| Compound | Case | Theory | Remark | Total reaction energy of the layer divided by its number of molecules [eV] |
|---|---|---|---|---|
| clean (100)-oriented TiN surface | full inhibitor layer of tris(dimethylamino)(methyl)silane (bound by SiMe(NMe2)3 → SiC7H20N3* + ½ H2), 1.78 nm² slab cell, inhibitor loading 1.1 molecules/nm² | r2SCAN+rVV10 | this method missed its lab check on layers' densities and losses; its electronic state is in doubt; this layer may not form | -0.98 |